DFT-HSE06 predicts that Cl_O in amorphous In-Ga-Zn-O (In:Ga:Zn = 10:1:1) (in place of an O atom that had three In nearest neighbors at 2.01, 2.12 and 2.14 Å) (remark: a learned potential made the glass; not checked against measurements; one site in one model; one of its charges may have a lower form; includes a lasting rearrangement of the glass) has a (+/−) charge transition level below the CBM of -0.96 eV.

DD-PBE0 gives the F-for-O substitution in amorphous In-Ga oxide with 1 In to every 1 Ga (O site originally coordinated by two Ga at 1.84 and 1.84 Å and one In at 2.18 Å) (remark: a learned potential made the glass; not checked against measurements; one site in one model; one of its charges may have a lower form; includes a lasting rearrangement of the glass) a (+/−) charge transition level below the CBM of -0.31 eV.